Task: estimate the LAK on r2SCAN geometries result for an O atom (bonded to 1 Ga and 3 Zn; 3.24 Å from the defect) at interstitial H (charge -1; as a hydroxyl; nearest metals Ga at 2.4 Å, Ga at 2.5 Å, Zn at 2.5 Å, Zn at 3.2 Å and In at 3.4 Å) in amorphous InGaZnO4 of low density (4.75 g/cm³) (remark: such values missed their lab check; a learned potential made the glass; metals trap two of the electrons, and in HSE06 such forms are almost never as stable as charge +1; includes a lasting rearrangement of the glass).
Answer: quadrupole coupling C_Q of ¹⁷O -1.90 MHz